When rhombohedral CdIn₄As₄Se (R3m) is calculated with HSE06, the theoretical band-gap energy is 0.37 eV.